Calculated properties

formula  system  method  remark  activation energy for migration of the Pd–vacancy pair on Ir sites along [-101] [eV]  activation energy for migration of the Pd–vacancy pair on Ir sites along [1-21] [eV]  activation energy for migration of the Pd interstitial or interstitialcy along [-101] [eV]  activation energy for migration of the Pd interstitial or interstitialcy along [1-21] [eV]
interphase-boundary diffusion of Pd along coincidence-matched Ir(111)/O-terminated α-quartz SiO2(0001)  matched at 13:4 surface cells, rotated by 13.9°, SiO2 strained by -0.4% and -0.4%  PBEsol  the same calculation in r2SCAN missed its lab check; an idealized interface  3.41  3.41  1.83  1.83